rVV10 predicts that GeBi₂Te₄ (space group R3̄m, #166) (-2% biaxial strain parallel to (0001)) has a lowest optical phonon at the zone centre (negative if imaginary) of 29.09 cm⁻¹.
mBJ gives SnSiO4 (space group Pmn21) a theoretical band gap of 3.7 eV.
PET-OMAD-S (machine-learned potential) gives hexagonal close-packed Pd a lowest optical phonon at the zone centre (negative if imaginary) of 76.04 cm⁻¹.
AM05 predicts that GaAlNAs (space group P3m1) (-0.75% uniaxial strain along [0001]) has a density of states within about 0.2 eV of the Fermi level of 0.102 states/eV per atom.
PBE gives Al₂GaScS₆ (space group R3, #146) a hole mass (harmonic mean over directions) of 0.873 m_e.
PBEsol gives hcp Cd (pressure: 6 GPa) a lowest optical phonon at the zone centre (negative if imaginary) of 54.04 cm⁻¹.
PBEsol gives CuCdAlO3 (space group P3m1) a formation energy of -1.5 eV/atom.
PBEsol gives GaAl2B2N5 (space group R3m) (R3m order with 0% unlike pairs) a lattice constant a of 2.916 Å, a lattice constant c of 35.89 Å, a density of 4.058 g/cm³ and a mean distance to the nearest neighbour of 1.692 Å.
optB86b-vdW predicts that GaBAsSb (space group R3m, #160) has a theoretical smallest direct gap of 0.741 eV.
LDA gives GaAgSeTe (space group P3m1, #156) (with the lattice vectors of InGaSeTe) a density of states within about 0.2 eV of the Fermi level of 0.678 states/eV per atom.
PET-OMat-S+D3(BJ) (machine-learned potential) gives InSc₃YN₅ (space group Cm, #8) a formation energy of -1.6 eV/atom.
LDA gives Cs2Pb2Cl5Br (space group Cmmm) a theoretical band gap of 1.8 eV.
EAM (force field) gives Ni₃Pd (space group Pmmm, #47) a lowest optical phonon at the zone centre (negative if imaginary) of 110.3 cm⁻¹.
r²SCAN gives PtNi2 (space group P21/m) (spins ferromagnetic) a formation energy of -0.1 eV/atom.
PET-OMAD-S+D3(BJ) (machine-learned potential) gives ZnMg₇O₈ (space group Cmmm, #65) (under uniaxial strain of -0.75% in the [100] direction) a volume of 9 Å³/atom.
PET-OMAD-S (machine-learned potential) predicts that Pb3ZnS2Se2 (space group I4/mmm) has a shear modulus (Hill average) of 22.07 GPa, a Young's modulus (Hill average) of 58.26 GPa, an elastic constant C11 of 121.2 GPa, an elastic constant C12 of 15.99 GPa, an elastic constant C13 of 23.18 GPa and an elastic constant C33 of 118.9 GPa.
LAK gives Ta₂NbTi₂C₅ (space group R3m, #160) a density of states within about 0.2 eV of the Fermi level of 0.274 states/eV per atom.
PBEsol predicts that Ti₂NbHfO₈ (space group C222, #21) has a density of 5.531 g/cm³, a mean distance to the nearest neighbour of 1.976 Å, a lattice constant a of 5.500 Å, a lattice constant b of 9.843 Å, a lattice constant c of 5.493 Å and a mean distance from the Nb site to its 6 nearest neighbours of 1.985 Å.
PBEsol gives Ru₂CoHf₃B₃ (space group Amm2, #38) (remark: doubtful: the average over energy may be far from the value at the Fermi level itself, and can even change the other way) a density of states within about 0.2 eV of the Fermi level of 0.255 states/eV per atom.
HSE06+D3(BJ) gives Al₂KRbBr₈ (space group Cmmm, #65) a theoretical smallest direct gap of 3.381 eV.
LDA predicts that LaY5Al2O12 (space group Cm) has a mean electron effective mass of 0.49 m_e.
PET-OMAD-S (machine-learned potential) gives In₂AsSb (space group P4̄m2, #115) a formation energy of -0.1 eV/atom.
PBEsol predicts that PdRhCo4Pt2 (space group P2/m) has a density of states within about 0.2 eV of the Fermi level of 1.113 states/eV per atom, a spin polarisation near the Fermi level of -59.35 % and a largest spin moment on one atom of 1.890 μB.
PBEsol predicts that VScPb₂O₆ (space group Amm2, #38) (with the lattice vectors of Pb₂ScNbO₆) has a transverse speed of sound in a polycrystal of 2.034 km/s and an elastic Debye temperature of 283.6 K.